{"formula": "V3CrIr4", "sg": "Cmmm", "xc": "r2SCAN", "mean atoms-in-molecules (AIM) charge on V [e]": 1.25, "mean atoms-in-molecules (AIM) charge on Cr [e]": 0.83, "mean atoms-in-molecules (AIM) charge on Ir [e]": -1.14}
{"formula": "Fr2RbAlCl6", "sg": "Fm-3m", "xc": "r2SCAN+rVV10", "valence-band separation Ev1 − Ev2 [eV]": 0.00}